orthorhombic Hf2O6RaSr (space group Cmmm) by r²SCAN (remark: without LO-TO splitting) => highest optical phonon frequency at Γ 820 1/cm